First-principles data

reduced-density amorphous InGaZnO4 (ρ = 5.24 g cm⁻³), H atom (neighbours Ga at 1.59 Å (which has 4 O); nearest O at 2.83 and 2.85 Å) at an O vacancy holding one H (charge 0; as H on metal; the missing O was bonded to 2 Ga and 1 Zn; nearest metals Ga at 1.8 Å, Ga at 2.0 Å, Zn at 2.3 Å, In at 3.4 Å and In at 3.9 Å) / HSE06 on r2SCAN geometries (remark: a learned potential made the glass; it may ionize in a larger cell; this form is never the stable one in HSE06) / s-projected atomic spin population (PAW sphere): 0.015 electrons